| Crystal | Symmetry | System | Method | Remark | Result |
|---|---|---|---|---|---|
| NBN adsorbed on Ir(211) | - | - | RPBE//rev-vdW-DF2 | the same calculation in rev-vdW-DF2 missed its lab check | formation energy referenced to gas-phase NH3, BH3 and H2 0.32 eV |
| the reaction Cu(cod)* + O* → Cu(cyclo[CH2CH2CHCHCH2CHCHCH])* + OH* on Cu(111) | - | cod: 1,5-cyclooctadiene | RPBE//rev-vdW-DF2 | a lower minimum lies just before the saddle | activation energy relative to the separately adsorbed reactants 0.83 eV |
| fluorinated β-Ga2O3(010) with 11.6 F/nm² | - | reaction Ga* + 3 F* + 2 Zn(C2H5)2(g) → Ga vacancy + GaF(C2H5)2(g) + 2 ZnF(C2H5)(g) at a top Ga atom (originally bonded to 3 F and 2 O), A = 1.37 nm² per surface cell | HSE06-D3(BJ)//r²SCAN+rVV10 | r2SCAN+rVV10 missed its lab check on which materials etch; the surface is metastable, as it has a lower form | overall reaction energy per removed atom 3.47 eV |
| anatase titanium dioxide | - | substitutional magnesium impurity at the titanium site | HSE | the host's gap is unsure | (+3/+4) CTL above the VBM 0.74 eV; (+3/+4) CTL below the CBM 2.94 eV; (+1/+3) CTL above the VBM 0.74 eV; (+1/+3) CTL below the CBM 2.94 eV |
| Si-H-terminated α-cristobalite SiO2(101) (4.9 groups/nm²) | - | reaction Si-H* + aniline → Si-NHPh* + H2, slab cell with a surface area of 1.63 nm² | HSE06-D3(BJ)//r²SCAN+rVV10 | not checked against measurements | final-state energy with products adsorbed, relative to reactants at infinite separation -0.82 eV; reaction energy from the separated reactants to the separated products -0.75 eV; energy of desorption of the volatile product 0.07 eV |
| Rh(CH3C(O)CC(CH3)O)(acac) adsorbed on Al/Rh-terminated RhAl(110) | - | acac: acetylacetonate | r²SCAN+rVV10//rev-vdW-DF2 | the same calculation in rev-vdW-DF2 missed its lab check | formation energy taking Rh(s), CH4(g), H2O(g) and H2(g) as the reference states 10.46 eV |
| Σ59 (553)[1-10] symmetric tilt grain boundary in diamond-cubic Si | - | - | r²SCAN | from thin grains and few k-points, so it can be tenths of an eV off; the cell has a built-in field; may depend on the cell's size | energy of the highest occupied state relative to the bulk valence-band top -0.09 eV; lowest unoccupied level measured from the bulk CBM -0.07 eV |
| HfO2:Al,Ti (antipolar Pbca, Al = 12.5% of cations, Ti = 6.25% of cations, compensating V_O = 3.12% of O sites) | - | fully relaxed, single Hf26Al4Ti2O62 SQS | GGA-PBEsol | not checked against measurements | shortest axis of the pseudocubic unit cell 4.943 angstrom; intermediate pseudocubic lattice parameter 5.002 angstrom; longest pseudocubic lattice parameter 5.150 angstrom |
| aqueous oxidation of the Si-C bond of Si(OH)3-CH2SiH3 (a cluster model of SiC or SiCO) by peracetic acid | - | +3 explicit H₂O, c(etchant) = 1 mol/L, stepwise oxidation, alternative to the most favorable path found | LC-ωPBE-D3(BJ)/SMD//B3LYP-D4 | this method missed its lab check | Gibbs energy of activation at 25 °C taken as the largest increase from the reactants or any preceding minimum 183.0 kJ/mol |
| Cu2O(100) with 5.6 bridging OH per nm² (a model of copper's native oxide) | - | reaction [C6H6N]* + Hf(NMe2)4 → NMe2* + [C6H6N]Hf(NMe2)3 (Hf(NMe2)4 = tetrakis(dimethylamido)hafnium) at a full inhibitor layer of aniline (bound by aniline + OH* → C6H6N* + H2O; 4.2 per nm²), 1.43 nm² cell, gas at 10 Pa | transition-state theory on optB88-vdW//r²SCAN+rVV10 | not checked against measurements; a surface atom is drawn up, over an unknown barrier; an inhibitor lifts off the surface, over an unknown barrier; from a constrained structure, not a true saddle; with estimated vibrations | activation energy of the reaction from the adsorbed state, from the local Arrhenius slope at 250 °C 3.86 eV; log10 k_fwd (k_fwd in s⁻¹, adsorbed reactant) at 250 °C -27.3; log10 of the reactive uptake coefficient at 250 °C -38.6 |
| bare monoclinic HfO2(-111) | - | etch step HF(g) → F (on 1 Hf) + H (on 1 O) (HF splitting its H-F bond, starting over Hf and O), 1.31 nm² cell | ωB97M-V//r²SCAN+rVV10 | not checked against measurements | pre-reaction adsorption energy, negative for a bound state -0.30 eV; energy of reaction, separated reactants to product -2.23 eV |
| aqueous Si–N cleavage of the SiF3-NHSiH3 cluster model of SiN_x with water as the reactant and NH3 as the promoter | - | plus 3 explicit H2O, etchant conc. 1 M, proceeding associatively | PBE0-D3(BJ)/SMD//B3LYP-D4 | this method missed its lab check; in ωB97M-V/SMD it lies below a neighboring minimum, so is no barrier from that side | free energy of the second transition state (2 hydrogen transfers) with respect to the isolated reactants at 25 °C -0.8 kJ/mol; free energy of the H-transfer transition state TS4 relative to the isolated reactants at 25 °C -18.8 kJ/mol; G(TS5, Si–N cleavage) − G(separated reactants) at 25 °C -11.4 kJ/mol |
| gas-phase dissociative ionization e⁻ + GeHEt → GeH + C2H5⁺ + 2 e⁻ | - | - | CCSD(T)//ωB97X-D3(BJ) | not checked against measurements | 0 K thermochemical threshold energy 10.63 eV |
| amorphous InGaZnO4 with a low mass density of 5.24 g cm⁻³ | - | O atom (bonded to 1 In and 3 Zn; 3.22 Å from the defect) at interstitial H (charge +1; as a hydroxyl; nearest metals In at 2.6 Å, In at 2.7 Å, In at 2.7 Å, Zn at 2.7 Å and Zn at 3.6 Å) | LAK on r²SCAN geometries | such values missed their lab check; a learned potential made the glass; the sign means little, as η is near 1 | C_Q(¹⁷O) 1.22 MHz |
| clean W(100) surface | - | one impact of a neutral 15 eV He atom, target at 0 K, bombarded at normal incidence, line of incidence 1.27 Å from W in the surface plane and 1.01 Å from W 1.5 Å beneath it, depth zero at the highest host atom, negative on the vacuum side | r²SCAN molecular dynamics | one trajectory, not a mean | projectile depth after 0.5 fs -3.27 angstrom; projectile depth after 2.9 fs -2.62 angstrom; projectile depth after 5.3 fs -1.97 angstrom; projectile depth after 7.8 fs -1.32 angstrom; projectile depth after 10.4 fs -0.68 angstrom; projectile depth after 13.5 fs -0.07 angstrom |
| Si–O bond cleavage in Si(OSiH3)2(OH)-OSiH3 (a cluster model of SiO2) by HCl in aqueous solution | - | 3 extra explicit H2O, [preassociated etchant] = 1 M, direct route, no adduct | ωB97M-V/SMD//B3LYP-D4 | this method missed its lab check; the change with temperature is unreliable | Gibbs energy of activation at 80 °C taken as the largest increase from the reactants or any preceding minimum 96.2 kJ/mol; common logarithm of the transition-state theory (TST) rate per bond per second with 1 molar pre-associated etchant at 80 °C -1.4 |
| gas-phase dissociative ionization e⁻ + As(OMe)3 → As(OMe)2 + OCH3⁺ (rearranged) + 2 e⁻ | - | - | PBE0-D3(BJ)//ωB97X-D3(BJ) | not checked against measurements | 0 K thermochemical threshold energy 10.48 eV |
| the gas-phase reaction W(NtBu)2(NEt2)2 → W(NtBu)2(NEt2) + NEt2 | - | - | ωB97M-V//PBE0-D3(BJ) | not checked against measurements | bond strength as the dissociation enthalpy at T = 298 K 348.3 kJ/mol; reaction Gibbs free energy at 298 K and 1 bar 285 kJ/mol; reaction Gibbs free energy at 500 K and 1 bar 240 kJ/mol; reaction Gibbs free energy at 700 K and 1 bar 196 kJ/mol |
| AlN(10-10), with one NH2 on each top Al and one H on each top N, after replacing 2.2 NH2 per nm² by Cl | - | reaction NH2(surface) + HCl(g) → Cl(surface) + NH3(g), A = 0.93 nm² per surface cell | r²SCAN+rVV10 | not checked against measurements | average ΔE of reaction over the coverage range from zero to the present coverage -1.04 eV; avg. reaction energy, initial coverage 1.1 nm⁻², final coverage as stated -1.03 eV |
| gaseous Ti(SiH3)4⁺ | - | doublet, rearranged, cation of: tetrakis(silyl)titanium | ωB97X-D3(BJ) | - | charge on the Ti atom from Hirshfeld population analysis (HPA) 0.27 e; Hirshfeld atomic spin population of titanium 0.81 |
| gallium nitride | - | substitutional lithium impurity at the gallium site, ground-state configuration in each charge state | HSE | not checked against measurements | ΔE^f (q = 0, hydrostatic, ΔV/V0 = -1.5%) 62 meV; ΔE^f (q = 0, hydrostatic, ΔV/V0 = +1.5%) -72 meV; change in defect formation energy at -2% biaxial strain in the (001) plane for charge state 0 132 meV; change in defect formation energy at +2% biaxial strain in the (001) plane for charge state 0 -216 meV; change in defect formation energy at -1% strain under uniaxial stress along [100] for charge state 0, most favorable orientation 11 meV; change in defect formation energy at +1% strain under uniaxial stress along [100] for charge state 0, most favorable orientation -56 meV |
| an isolated pair of neutral Mn and Rh atoms | - | lowest electronic state found, relative to the separate atoms | scalar-relativistic LDA | not checked against measurements | interaction potential at an internuclear distance of 2 Å -3.982 eV |
| Si(OEt)4 adsorbed on Ru(0001), with a quarter layer of O in hcp hollows (2×2) | - | coverage 0.99 per nm², intact | r²SCAN+rVV10 | - | deformation energy of the substrate 0.11 eV; E(adsorbate in adsorbed geometry) − E(relaxed free adsorbate) 0.32 eV; interaction energy of adsorbate and substrate frozen in their adsorbed geometries -2.01 eV; nonlocal correlation contribution to the adsorption energy (dispersion) -1.06 eV |
| amorphous indium gallium zinc oxide with an atomic ratio of In:Ga:Zn = 1:4:1 | - | O atom (bonded to 3 Ga; 3.57 Å from the defect) at interstitial H (charge +1; as a hydroxyl; nearest metals In at 2.4 Å, Ga at 2.5 Å, Ga at 2.6 Å, Ga at 2.8 Å and Ga at 3.0 Å) | HSE06 on r²SCAN geometries | such values missed their lab check; a learned potential made the glass | C_Q(¹⁷O) 4.01 MHz |
| amorphous indium gallium zinc oxide with an atomic ratio of In:Ga:Zn = 1:3:6 | - | O atom (bonded to 2 Ga and 1 Zn; 2.98 Å from the defect) at an O vacancy (charge 0; the missing O was bonded to 1 Ga and 3 Zn; nearest metals Zn at 1.5 Å, Ga at 1.5 Å, Zn at 2.0 Å, Zn at 2.3 Å and Zn at 3.4 Å) | r²SCAN | such values missed their lab check; a learned potential made the glass | C_Q(¹⁷O) 4.98 MHz; quadrupolar asymmetry parameter ηQ 0.61 |
| wurtzite-structure GaN with 8.33% of its cation sites occupied by La | - | (0001) film, +1% epitaxial strain, one Ga44La4N48 SQS supercell | GGA-PBEsol | not checked against measurements | a 3.285 angstrom; lattice constant c 5.221 angstrom |
| gaseous CaBr | - | name: calcium monobromide | ωB97M-V//ωB97X-D3(BJ) | - | positive-ion energy change on relaxing from the neutral's geometry -0.04 eV; E(anion, optimized) − E(anion, neutral geometry) -0.08 eV |
| free-standing 2H-MoSe2 monolayer with Cu at the Mo site | - | - | HSE | such sites, shapes and spins missed their lab check | total spin moment, charge state +1 4 Bohr magnetons; d_min(Cu–Se) in charge state +1 2.48 angstrom; atomic charge of Cu by Bader partitioning, total charge +1 0.46 e; total spin moment, charge state 0 5 Bohr magnetons; d_min(Cu–Se) in charge state 0 2.52 angstrom; atomic charge of Cu by Bader partitioning, total charge 0 0.50 e |
| zircon-type hafnium silicate | - | ruthenium interstitial | r²SCAN | the spin is unsure; a lower state may be missing | number of unpaired electrons in the +4 charge state 2; number of unpaired electrons in the +3 charge state 1; number of unpaired electrons in the +2 charge state 0.0; number of unpaired electrons in the +1 charge state 1; number of unpaired electrons in the 0 charge state 0.0; number of unpaired electrons in the -2 charge state 0.0 |
| bixbyite In2O3 | Ia-3 | N on O's site next to Si on In's site, charge +1, spin 1/2, on the In site with 6 O at a mean 2.19 Å, about C1 symmetry, nucleus: In with 1 N at 2.08 Å and 5 O at 2.16 to 2.48 Å, 2.08 Å from the atom with the most spin | r²SCAN on HSE06 geometries | this charge is never the stable one | CQ(¹¹⁵In) -273 MHz; integrated spin magnetization in the atom's Voronoi volume -0.010 electrons |
| dissociation of Ir(CO)(PH3)⁺ into Ir(CO) and PH3⁺ in the gas phase | - | - | ωB97M-V//ωB97X-D3(BJ) | not checked against measurements; includes a large, rough spin-orbit shift | D(0 K) 3.93 eV |
| NH3-assisted H2O2 oxidation of the Si-Si bond of the Si model cluster Si(SiH3)2(OH)-SiH3 in aqueous solution | - | 3 extra waters included explicitly, relative to the preassociated etchant at 1 M, multistep oxidation path | PBE0-D3(BJ)/SMD//B3LYP-D4 | this method missed its lab check | Gibbs free energy of the reactant complex relative to the separated reactants at 25 °C 6.9 kJ/mol; relative Gibbs energy of TS1 (Si-O bond forming and H transfer, 25 °C, separated reactants taken as zero) 56.9 kJ/mol; free energy of the adduct intermediate relative to the isolated reactants at 25 °C 42.5 kJ/mol; free energy of the second transition state (Si–O bond forming, Si–Si and O–O bonds breaking, hydrogen transfer) with respect to the isolated reactants at 25 °C 46.2 kJ/mol; ΔGPC relative to isolated reactants (T = 25 °C) -483.1 kJ/mol |